First-principles data

| crystal | symmetry | case | method | V/N [Å³/atom] |
|---|---|---|---|---|
| SnMoS4 | P-6m2 | -2% biaxial strain in the (0001) plane | DFT (LDA) | 18.2 |
| Sc$_{2}$CN | #123 | - | PET-MAD-S 1.6 (machine-learned potential) | 12.0 |
| ordered CsSnBr$_{1.5}$I$_{1.5}$ | #65 | - | SevenNet-l3i5+D3(BJ) (machine-learned potential) | 42.7 |
| SnSi2 | P3m1 | - | PW91 | 25.2 |